| Compound | Space group | Method | Remark | Highest phonon wavenumber at q = 0 (without LO–TO splitting) [cm^-1] |
|---|---|---|---|---|
| Ta₄Fe₅Ge | P4/mmm, tetragonal | MACE-MPA-0 (machine-learned potential) | without LO-TO splitting | 209 |
| C5H5ClISb | P21/m | rVV10 | without LO-TO splitting | 3087 |